Simulation summary

InGaZnO4 in the amorphous state, Zn atom (bonded to 4 O; to 5 O without the defect; 2.32 Å from the defect) at an O vacancy (charge +2; the missing O was bonded to 3 In and 1 Zn; nearest metals In at 2.2 Å, Zn at 2.3 Å, In at 2.4 Å, In at 2.6 Å and Ga at 3.1 Å) by r2SCAN (remark: not checked against measurements; a learned potential made the glass; without the cell's charged background, about 0.2 eV higher per unit of positive charge; with the core hole its sign may differ) → initial-state ΔBE(Zn 1s) vs. the Zn mean in the defect-free film 0.52 eV, initial-state contribution to the Zn 1s binding energy shift, referenced to the same atom with no defect present 0.60 eV